Computed values

Within r2SCAN+rVV10, the reaction AlCl3 → AlCl2* + Cl* (dissociative adsorption) on bare Si(100), with buckled dimers (p(2×2)) (1.18 nm² cell) is found to have a change in the supercell's outward dipole moment upon forming the adsorbed products from the surface before the step of -0.51 e Å.